DFT results

| crystal | symmetry | system | method | remark | result |
|---|---|---|---|---|---|
| zinc-blende SiC | - | Cl_C, [defect] = 1×10²⁰ cm⁻³, q = +3, ignoring scattering from mobile carriers | r2SCAN + T-matrix and Boltzmann transport | this method missed its lab check on dopants that give free carriers; the defect's scattering is probably a little low; may not be converged in the phonon mesh | LTC at 300 K with the defect modelled solely by changes in interatomic force constants 297 W/mK |
| α-Al₂O₃ | R-3c | P_O, 1E20 defects/cm3 of charge +5, P shifted off its lattice site (interstitial-like, adjacent vacancy), no phonon scattering by carriers, direction-averaged | PBEsol (partly with r2SCAN force constants) + T-matrix and Boltzmann transport | the same calculation in r2SCAN missed its lab check on dopants that give free carriers; the defect's scattering is probably a little low | LTC at 300 K with the defect modelled solely by changes in interatomic force constants 22.7 W/mK |
| C | Fd-3m | substitutional vanadium, V relaxes away from the ideal site, net defect charge +1, phonon scattering by carriers not included | PBEsol (partly with r2SCAN force constants) + T-matrix and Boltzmann transport | the same calculation in r2SCAN missed its lab check on dopants that give free carriers; rough, as it's largely extrapolated to long waves; from a small supercell, whose images affect the defect strongly | κ_L at 300 K with 1 × 10²¹ defects/cm³ 192 W/mK |
| wurtzite ZnO | P63mc | In on Zn's site, charge +1, no free-carrier scattering, 1e20 defects/cm³, averaged over directions | r2SCAN + T-matrix and Boltzmann transport | this method missed its lab check on dopants that give free carriers; the defect's scattering is probably a little low | LTC at 300 K with the defect modelled solely by changes in interatomic force constants 42.4 W/mK |
| ZnInGaO4 | R3m | W on Ga's site, ordered model, charge +3, no free-carrier scattering, averaged over directions | r2SCAN + T-matrix and Boltzmann transport | this method missed its lab check on dopants that give free carriers; the defect's scattering is probably a little low; the real, disordered material conducts heat much less well | lattice thermal conductivity (LTC) with 1 × 10^17 defects/cm^3 at T = 300 K 24.8 W/mK; κ_ph (T = 300 K, n_def = 1 × 10¹⁸ cm⁻³) 24.6 W/mK; κ_lat(300 K) at a defect concentration of 1×10¹⁹ cm⁻³ 23.5 W/mK; lattice heat conductivity for 1 × 10²⁰ defects per cubic centimetre at 300 K 17.7 W/mK; κ_L at 300 K with 1 × 10²¹ defects/cm³ 9.00 W/mK |
| cubic BN | - | P_B, N_defect = 1E+20 cm-3, zero defect charge | HSE06 (partly with r2SCAN force constants) + T-matrix and Boltzmann transport | the same calculation in r2SCAN missed its lab check; from a small supercell, whose images affect the defect strongly | κ_lat at 300 K with the defects modeled as pure mass disorder 539 W/mK; LTC at 300 K with the defect modelled solely by changes in interatomic force constants 481 W/mK |